According to r2SCAN+rVV10, wurtzite-structure AlN containing 4.17 at.% beryllium and 4.17 at.% titanium relative to total cations (zero stress, one Al44Be2Ti2N48 special quasirandom structure (SQS)) has a mean Born effective charge of N, ⊥ c of -2.55 e and a mean Z*_zz of N (z ∥ c) of -2.73 e.